Computed values

gas-phase reaction Hf(CH3O)(MeCp)2(CH3) → Hf(HCHO)(MeCp)2 + CH4 | transition-state theory on r2SCAN-D4//PBE0-D3(BJ) with Lindemann falloff (remark: the same calculation in ωB97M-V missed its lab check on main-group rates) | log10 k (s⁻¹) at 300 °C in 100 Pa N2 -1.2
reaction TiCl4* → TiCl3* + Cl* on Si-terminated C54-TiSi2(111) precovered with 5.9 Cl per nm², cell cross-section 1.36 nm^2 | harmonic transition-state theory on rev-vdW-DF2 (remark: this method missed its lab check on clean surfaces' barriers; the surface itself rearranges; may be too fast, as any rise to the separated fragments isn't counted) | log10 of the probability of reaction per impinging gas molecule at 300 °C, provided the layer does not block it -4.4
clean Mo(110), reaction Ta(NMe2)5 → Ta(NMe2)4* + NMe2* (Ta(NMe2)5 = pentakis(dimethylamido)tantalum), supercell area 1.12 nm², p_gas = 10 Pa | transition-state theory on r2SCAN+rVV10 (remark: this method missed its lab check on sticking probabilities; the adsorbed molecule has a nearly broken bond; the saddle covers only part of the step; with estimated vibrations) | log10 of the net rate per site in s⁻¹ at 150 °C, ignoring competing reactions -1.7 | log10 of the net rate per site in s⁻¹ at 250 °C, ignoring competing reactions 1.1 | log10 of the net rate per site in s⁻¹ at 350 °C, ignoring competing reactions 3.0 | log10 of the net rate per site in s⁻¹ at 450 °C, ignoring competing reactions 3.8
clean Cu(100), ordered monolayer of the phosphonic acid C4H11O3P (R-PO(OH)2 → RPO3H* + ½ H2, R = butyl), 2-molecule cell, 4.51 molecules/nm² | rev-vdW-DF2 (remark: this kind of calculation missed its lab check) | monolayer thickness (top atom of the uncoated surface to top atom of the molecules, excluding H) 7.2 Å
non-crystalline Ga2O3, O atom (bonded to 3 Ga at 1.80 to 2.14 Å) (the lower in coupling of 2 such), non-defective cell, melt-quench realization 4 | r2SCAN with semicore states (remark: such values missed their lab check; a learned potential made the glass) | NQCC C_Q for ¹⁷O 5.00 MHz
amorphous HfO2 film surface with an areal OH density of 6.7/nm², tetrakis(dimethylamido)hafnium adsorbed on a full inhibitor layer of acetic acid (bound by AcOH + OH* → C2H3O2* + H2O; 6.7 per nm²), simulation cell cross-section 1.19 nm² | r2SCAN+rVV10 (remark: one patch of a glass that a learned potential made) | minimum interatomic distance between Hf of the adsorbed molecule and O of the inhibitor layer 2.33 Å | vertical position of the precursor's Hf atom relative to the topmost non-hydrogen atom of the unperturbed layer, positive above 1.8 Å | net charge of the adsorbed molecule by Bader charge analysis 0.00 e
gas-phase reaction Ti(NiPr2)4 → TiH(NiPr2)3 + iPrN=CMe2 | ωB97M(2)//PBE0-D3(BJ) (remark: not checked against measurements) | ΔH‡ (298 K), one step 193.6 kJ mol⁻¹
non-crystalline InGaZnO4, O atom (bonded to 2 Ga and 1 Zn; 2.63 Å from the defect) at an O vacancy holding one H (charge +1; as H on metal; the missing O was bonded to 1 In, 2 Ga and 1 Zn; nearest metals Ga at 1.8 Å, Zn at 2.1 Å, In at 2.3 Å, Ga at 2.3 Å and Ga at 3.4 Å) | LAK on r2SCAN geometries (remark: such values missed their lab check; a learned potential made the glass) | NQCC C_Q for ¹⁷O 5.45 MHz
alpha-quartz silica, N_O–Li_i complex, charge +1, C1 symmetry, atom: the defect's N, with 2 Si and 1 Li as neighbours | r²SCAN | largest wavenumber from the one-atom partial Hessian (rest of the lattice frozen) 943 cm^-1 | middle principal Einstein frequency of the atom with the rest of the lattice held fixed 494 cm^-1 | lowest principal Einstein frequency of the atom with the rest of the lattice held fixed 373 cm^-1
the reaction Ru(cymene)(chd)(g) + 2 CH3CH(CH3)OH(g) → Ru(s) + C6H6(g) + 2 CH3C(CH3)O(g) + 5 C2H4(g), chd: 1,3-cyclohexadiene, cymene: p-cymene | RPBE//rev-vdW-DF2 (remark: this method missed its lab check, putting depositions too far uphill) | electronic energy of reaction 1.96 eV | reaction free energy ΔG(T = 200 °C, pi = 1 bar for each gas) -2.70 eV | reaction free energy ΔG(T = 300 °C, pi = 1 bar for each gas) -3.57 eV | reaction free energy ΔG(T = 400 °C, pi = 1 bar for each gas) -4.43 eV
gas-phase dissociation Al(tBu)3⁺ → Al(tBu)2⁺ + tBu | ωB97M-V//ωB97X-D3(BJ) (remark: not checked against measurements) | fragmentation energy at 0 K 1.20 eV
gas-phase reaction e + PtBr4 → PtBr3 + Br⁺ + 2e | PBE0-D3(BJ)//ωB97X-D3(BJ) (remark: not checked against measurements; a ground state's spin is unsure) | Eth (thermochemical, 0 K) 13.42 eV
cyclo[CH(SiI3)CHCHCHCH]* → Cp(ads) + SiI3* on the Si-terminated (10-12) surface of NbSi2 | RPBE//rev-vdW-DF2 (remark: not checked against measurements) | ΔE_rxn (species adsorbed separately) -0.82 eV
amorphous Ta2O5 with 4.7 OH per nm², reaction O-H* + Ru(C6H6)(chd) → O-Ru(C6H6)(chd·H)* (Ru(C6H6)(chd) = (benzene)(1,3-cyclohexadiene)ruthenium), 1.27 nm² cell, gas at 10 Pa | transition-state theory on r2SCAN+rVV10 (remark: this method missed its lab check on sticking probabilities; a lower path may exist; one patch of a glass that a learned potential made; the path runs on past a lower product; the product can fall back, so it assumes a further step that takes 1 s; the slab has a lower form) | log10 of the net rate per site in s⁻¹ at 150 °C, ignoring competing reactions -6.7 | log10 of the net rate per site in s⁻¹ at 250 °C, ignoring competing reactions -8.2 | log10 of the net rate per site in s⁻¹ at 350 °C, ignoring competing reactions -9.3 | log10 of the net rate per site in s⁻¹ at 450 °C, ignoring competing reactions -10.1
the gas-phase dissociative electron attachment e⁻ + CClBr → CCl + Br⁻ | ωB97M-V//ωB97X-D3(BJ) (remark: not checked against measurements) | Eth (thermochemical, 0 K) -0.67 eV
amorphous In-Ga-Zn oxide (In:Ga:Zn = 1:2:1), O vacancy (charge +1; the missing O was bonded to 1 In, 2 Ga and 1 Zn; nearest metals Ga at 1.9 Å, Zn at 2.0 Å, In at 2.3 Å, Ga at 2.5 Å and Ga at 3.1 Å) | HSE (remark: not checked against measurements; a learned potential made the glass) | ΔE vs. the mean of the q+1 and q−1 charge states (state q never stable if ΔE > 0) 1.76 eV
wurtzite Al0.67Sc0.33N(0001) thin-film capacitor with its top and bottom Pt(111) electrodes shorted together, 8 cation planes thick, ordered alloy with zigzag chains of the rarer cation, fcc Pt strained to fit the film, abrupt single-domain model, with Si in place of all the outermost cations at its top interface, polarized away from the top interface | r2SCAN+rVV10 (remark: not checked against measurements) | zero-field out-of-plane polarisation of the structure at the film centre, referenced to the layered hexagonal structure 107.6 μC/cm² | mid-film electric displacement 108.7 μC/cm² | out-of-plane strain ε33 at the film's midplane (reference: bulk at the same in-plane lattice) 0.4 % | mean cation–anion relative polar displacement along the plane normal in the bulk 0.50 Å
B2 RhGa, relaxed using the r2SCAN functional | r2SCAN + spin-orbit coupling | resistivity–mean free path product, constant-λ approximation 14.3 ×10⁻¹⁶ Ω m²
layered hexagonal GaN with Hf donors on 6.25% of the cation sublattice and compensating metal-site vacancies on 2.08% of it, flat layers imposed, 0 GPa, Ga44Hf3N48 quasirandom supercell, single configuration | r2SCAN+rVV10 (remark: the same calculation in HSE06 missed its lab check) | calculated energy band gap (counting any defect levels) 1.80 eV
cubic cadmium sulfide (F-43m, no. 216), Ru_i center | HSE (remark: a lower state may be missing; this method missed its lab check on levels) | E_ZPL (electron capture, initial charge +2) 1.14 eV | Franck–Condon shift for electron capture at charge +2 0.41 eV | average phonon energy for electron capture in charge state +2 29 meV | S (Huang–Rhys, lower bound) for e⁻ capture at q = +2 14.0 | classical electron capture barrier for charge state +2 0.33 eV | peak photon energy emitted if electron capture by the +2 charge state is radiative 0.73 eV
a free-standing (10-10) film of 6 cation layers cut from wurtzite (P63mc) AlN, 2×1 cell, with 3 H2O taken up on each face per 31 Å² cell | one-shot HSE06 on r2SCAN+rVV10 orbitals and geometries (remark: not checked against measurements; some molecules are loosely bound and turn easily; sensitive to the arrangement of H) | Δ(E_vac − E_VBM) relative to the bare film (bulk VBM, mean of the two faces) 0.21 eV
α-beryllium oxide, Cu_i center | r2SCAN with HSE06 band edges (remark: a lower state may be missing; less sure for a partly filled d or f shell; the carriers may be the host's own; the host's gap may be too narrow) | trap level Et − Ev (+1/+2) 2.20 eV | trap depth Ec − Et (+1/+2) 7.36 eV | trap level Et − Ev (−1/+1) 7.43 eV | trap depth Ec − Et (−1/+1) 2.14 eV
decomposition of *CCC to *C2 and *C over CsCl-type RuSi(110) with mixed Ru/Si termination | RPBE//rev-vdW-DF2 (remark: the barrier may be too low, as DFT didn't follow the whole path) | transition-state energy relative to the adsorbed reactant 1.78 eV
gas-phase ligand-exchange reaction NbI5 + Al(CH3)3 → Nb(CH3)I4 + Al(CH3)2I | ωB97X-D3(BJ) | entropy change of the reaction at 298 K and 1 bar 13.8 J/(mol K) | ZPE contribution to the enthalpy of reaction 3.8 kJ mol⁻¹